We ran PBEsol on Ni4Mg3Si3 (space group Pm) and found that its average distance from the Mg site to its 11 nearest neighbors is 2.748 Å.